DFT results

1. ZrO<sub>2</sub> in the antipolar Pbca structure, dual-substituted on the cation sublattice with 6.25% La and 6.25% V, fully relaxed, single Zr<sub>28</sub>La<sub>2</sub>V<sub>2</sub>O<sub>64</sub> SQS: r2SCAN+rVV10 (remark: not checked against measurements) total energy relative to monoclinic 26.8 meV per formula unit